When the reaction Sc(N(CH3)2)2* → Sc(CH3NCH2)(N(CH3)2)* + H* on Sc/Si-terminated ScSi(010) (axes c < a < b) is calculated with rev-vdW-DF2 (remark: the barrier may be too low, as DFT didn't follow the whole path), the carbon-hydrogen distance in the activated complex (bond being broken) is 1.59 angstrom, the imaginary frequency of the transition state (magnitude, rigid slab) is 1049 cm-1, the net charge on the adsorbate at the saddle point (Bader partitioning) is -0.66 e and the ZPE correction to the forward barrier is -0.16 eV.

When the reaction CH3CH2CH2CH3* → CH3CH2CH2CH2* + H* on Co/Si-terminated CoSi2(110) is calculated with rev-vdW-DF2, the carbon-hydrogen distance in the activated complex (bond being broken) is 1.71 angstrom, the imaginary frequency of the transition state (magnitude, rigid slab) is 767 cm-1, the net charge on the adsorbate at the saddle point (Bader partitioning) is -0.28 e and the ZPE correction to the forward barrier is -0.11 eV.

We ran rev-vdW-DF2 on the reaction iPr-dad* → CH3CH(CH2)NCHCHNCH(CH3)CH3* + H* on Al-terminated NiAl(100) (iPr-dad: 1,4-diisopropyl-1,4-diazabutadiene) and found that its carbon-hydrogen distance in the activated complex (bond being broken) is 1.44 angstrom, its imaginary frequency of the transition state (magnitude, rigid slab) is 1287 cm-1, its net charge on the adsorbate at the saddle point (Bader partitioning) is -2.41 e and its ZPE correction to the forward barrier is -0.13 eV.

When the reaction Sc(Me-amd)3* → Sc(CH3NC(CH3)NCH2)(Me-amd)2* + H* on Al/Sc-terminated Al3Sc(111) precovered with 2.0 Me-amd per nm² (2.03 nm² cell, Me-amd: N,N'-dimethylacetamidinate) is calculated with rev-vdW-DF2 (remark: the layer rearranges into a higher form than its reference, and a lower one may exist), the carbon-hydrogen distance in the activated complex (bond being broken) is 1.66 angstrom, the imaginary frequency of the transition state (magnitude, rigid slab) is 880 cm-1, the net charge on the adsorbate at the saddle point (Bader partitioning) is -1.46 e and the ZPE correction to the forward barrier is -0.16 eV.

When the reaction TiCpCl3* → Ti(cyclo[CCHCHCHCH])Cl3* + H* on Si/Ti-terminated C54-TiSi2(131) (axes a < b < c) is calculated with rev-vdW-DF2 (remark: the barrier may be too low, as DFT didn't follow the whole path; a much lower path may exist; it probably has a faster way to split), the carbon-hydrogen distance in the activated complex (bond being broken) is 1.27 angstrom, the imaginary frequency of the transition state (magnitude, rigid slab) is 43 cm-1, the net charge on the adsorbate at the saddle point (Bader partitioning) is -1.27 e and the ZPE correction to the forward barrier is -0.11 eV.

We ran rev-vdW-DF2 on the reaction Ir(Me-amd)(CO)2* → Ir(CH3NC(CH3)NCH2)(CO)2* + H* on Ir(111) precovered with 5.6 NH per nm² (1.61 nm² cell, Me-amd: N,N'-dimethylacetamidinate) (remark: the layer has a lower arrangement that the search missed; the layer rearranges into a higher form than its reference, and a lower one may exist; the search may have missed a lower arrangement of the layer) and found that its carbon-hydrogen distance in the activated complex (bond being broken) is 1.78 angstrom, its imaginary frequency of the transition state (magnitude, rigid slab) is 212 cm-1, its net charge on the adsorbate at the saddle point (Bader partitioning) is -0.58 e and its ZPE correction to the forward barrier is -0.17 eV.

We ran rev-vdW-DF2 on the surface step MeCp* → cyclo[C(CH2)CHCHCHCH]* + H* on Rh(100) and found that its carbon-hydrogen distance in the activated complex (bond being broken) is 1.42 angstrom, its imaginary frequency of the transition state (magnitude, rigid slab) is 675 cm-1, its net charge on the adsorbate at the saddle point (Bader partitioning) is -0.14 e and its ZPE correction to the forward barrier is -0.13 eV.

When CH3CH2I* → CH3CHI* + H* on Mo(110) precovered with 5.3 I/nm² (periodic surface cell of 1.12 square nanometres) is calculated with rev-vdW-DF2 (remark: the barrier may be too high, as the path starts above the reactants' lowest state; the layer rearranges into a higher form than its reference, and a lower one may exist), the carbon-hydrogen distance in the activated complex (bond being broken) is 1.49 angstrom, the imaginary frequency of the transition state (magnitude, rigid slab) is 1097 cm-1, the net charge on the adsorbate at the saddle point (Bader partitioning) is -0.36 e and the ZPE correction to the forward barrier is -0.19 eV.

When the reaction Ru(PhEt)(chd)* → Ru(cyclo[C(CHCH3)CHCHCHCHCH])(chd)* + H* on Ru(0001) precovered with 7.5 CO per nm² (1.59 nm² cell, PhEt: ethylbenzene, chd: 1,3-cyclohexadiene) is calculated with rev-vdW-DF2 (remark: the barrier may be too high, as the path starts above the reactants' lowest state), the carbon-hydrogen distance in the activated complex (bond being broken) is 1.48 angstrom, the imaginary frequency of the transition state (magnitude, rigid slab) is 732 cm-1, the net charge on the adsorbate at the saddle point (Bader partitioning) is 0.33 e and the ZPE correction to the forward barrier is -0.16 eV.

We ran rev-vdW-DF2 on the reaction CpH* → cyclo[CCH2CHCHCH]* + H* on Hf/N-terminated HfN(100) and found that its carbon-hydrogen distance in the activated complex (bond being broken) is 1.75 angstrom, its imaginary frequency of the transition state (magnitude, rigid slab) is 683 cm-1, its net charge on the adsorbate at the saddle point (Bader partitioning) is -1.06 e and its ZPE correction to the forward barrier is -0.16 eV.

We ran rev-vdW-DF2 on CHCCHCHCHO(ads) → CHCCHCHCO(ads) + H(ads) on the Pt(111) surface and found that its carbon-hydrogen distance in the activated complex (bond being broken) is 1.52 angstrom, its imaginary frequency of the transition state (magnitude, rigid slab) is 626 cm-1, its net charge on the adsorbate at the saddle point (Bader partitioning) is -0.11 e and its ZPE correction to the forward barrier is -0.15 eV.

We ran rev-vdW-DF2 on the reaction Cu(P(CH3)3)(acac)* → Cu(CH3C(O)CHC(CH2)O)(P(CH3)3)* + H* on Al-terminated θ-CuAl2(001) precovered with 5.5 CH3 per nm² (1.83 nm² cell, acac: acetylacetonate) (remark: the surface itself rearranges; the layer rearranges into a higher form than its reference, and a lower one may exist) and found that its carbon-hydrogen distance in the activated complex (bond being broken) is 1.64 angstrom, its imaginary frequency of the transition state (magnitude, rigid slab) is 1167 cm-1, its net charge on the adsorbate at the saddle point (Bader partitioning) is -3.35 e and its ZPE correction to the forward barrier is -0.21 eV.

We ran rev-vdW-DF2 on cyclo[C(CH2)CCCHCH]* + * → cyclo[C(CH)CCCHCH]* + H* on Al-terminated ZrAl3(110) in the D0_23 structure and found that its carbon-hydrogen distance in the activated complex (bond being broken) is 1.52 angstrom, its imaginary frequency of the transition state (magnitude, rigid slab) is 1028 cm-1, its net charge on the adsorbate at the saddle point (Bader partitioning) is -3.82 e and its ZPE correction to the forward barrier is -0.18 eV.

When CH3CCH3* → CH3CCH2* + H* on the Mo/Si-terminated (110) surface of tetragonal MoSi2 is calculated with rev-vdW-DF2, the carbon-hydrogen distance in the activated complex (bond being broken) is 1.71 angstrom, the imaginary frequency of the transition state (magnitude, rigid slab) is 722 cm-1, the net charge on the adsorbate at the saddle point (Bader partitioning) is -1.04 e and the ZPE correction to the forward barrier is -0.12 eV.

We ran rev-vdW-DF2 on hydrogen loss from adsorbed CH3CHCH3 (CH3CHCH3* → CH3CCH3* + H*) on the Ni/Si-terminated NiSi(010) slab with bulk axes b < a < c and found that its carbon-hydrogen distance in the activated complex (bond being broken) is 1.92 angstrom, its imaginary frequency of the transition state (magnitude, rigid slab) is 605 cm-1, its net charge on the adsorbate at the saddle point (Bader partitioning) is -1.10 e and its ZPE correction to the forward barrier is -0.20 eV.

We ran rev-vdW-DF2 on the reaction Ni(acac)2* → Ni(CH3C(O)CHC(CH2)O)(acac)* + H* on Al-terminated Ni2Al3(10-11) (acac: acetylacetonate) and found that its carbon-hydrogen distance in the activated complex (bond being broken) is 1.65 angstrom, its imaginary frequency of the transition state (magnitude, rigid slab) is 921 cm-1, its net charge on the adsorbate at the saddle point (Bader partitioning) is -5.35 e and its ZPE correction to the forward barrier is -0.17 eV.

When CCHCHCHC(ads) → CCHCCHC(ads) + H(ads) on TiSi(210) (Si termination, b < c < a setting) is calculated with rev-vdW-DF2, the carbon-hydrogen distance in the activated complex (bond being broken) is 1.56 angstrom, the imaginary frequency of the transition state (magnitude, rigid slab) is 1025 cm-1, the net charge on the adsorbate at the saddle point (Bader partitioning) is -3.15 e and the ZPE correction to the forward barrier is -0.22 eV.

We ran rev-vdW-DF2 on the reaction Co(iPr-amd)2* → Co(CH3CH(CH2)NC(CH3)NCH(CH3)CH3)(iPr-amd)* + H* on Co/Si-terminated CoSi(100) precovered with 5.1 Cl per nm² (1.56 nm² cell, iPr-amd: N,N'-diisopropylacetamidinate) (remark: the surface itself rearranges; the layer rearranges into a higher form than its reference, and a lower one may exist) and found that its carbon-hydrogen distance in the activated complex (bond being broken) is 1.65 angstrom, its imaginary frequency of the transition state (magnitude, rigid slab) is 784 cm-1, its net charge on the adsorbate at the saddle point (Bader partitioning) is -0.97 e and its ZPE correction to the forward barrier is -0.04 eV.